Crystal; Symmetry; System; Functional; Average volume per atom [Å^3/atom]
HfWO4; Cmmm; -2% uniaxial strain along [001]; r²SCAN; 11.9
ordered Mg0.5Zn0.5Te; P-4m2; -; SCAN; 30.9